DFT results

transition-state theory on rev-vdW-DF2//r2SCAN+rVV10 run on clean Ge(001)-(2×1), reaction Si (second layer) + Ge (top layer) → Si (top layer) + Ge (second layer) (direct exchange between the top two layers; the two bonded atoms swap places directly, with no adatom or vacancy to help), 2.56 nm² cell (remark: not checked against measurements) finished: log10[k(300 °C)/s⁻¹] = 1.4, log10[k(400 °C)/s⁻¹] = 3.2, log10[k(500 °C)/s⁻¹] = 4.6
transition-state theory on RPBE//r2SCAN+rVV10 run on H-Si(100) surface (2×1, 1 H on each dimer atom), etch step (*Si)2(*SiH)SiF + HF(g) + H2O(g) → (*Si)2SiF2 + *SiH2 + H2O(g) (HF breaking the Si-Si dimer bond, with H2O as the proton's relay; biaxially strained by -2%), 1.14 nm² cell (remark: r2SCAN+rVV10 missed its lab check on barriers) finished: log₁₀[k(25 °C)/s⁻¹] for reaction from the adsorbed complex = -13.2, log₁₀[k(250 °C)/s⁻¹] for reaction from the adsorbed complex = -2.8
transition-state theory on ωB97M-V//r2SCAN+rVV10 run on α-cristobalite SiO2(101) with 4.9 Q3 silanols (single Si-OH) per nm², reaction Zr-O-H* + Hf(NMe2)4 → Zr-O-Hf(NMe2)3* + HNMe2 (next cycle's ligand exchange; following O-H* + ZrCl4 → O-ZrCl3* + HCl and then O-ZrCl3* + H2O → O-ZrCl2(OH)* + HCl and then O-ZrCl2(OH)* + H2O → O-ZrCl(OH)2* + HCl and then O-ZrCl(OH)2* + H2O → O-Zr(OH)3* + HCl; the grafted Zr is bonded to one O and one OH of the surface), 1.63 nm² cell (remark: r2SCAN+rVV10 missed its lab check on barriers; a lower path may exist; the products lie above the transition state) finished: lg(k/s⁻¹), adsorbed state → TS, at 100 °C = 9.6, lg(k/s⁻¹), adsorbed state → TS, at 200 °C = 10.2, lg(k/s⁻¹), adsorbed state → TS, at 300 °C = 10.6, lg(k/s⁻¹), adsorbed state → TS, at 400 °C = 10.9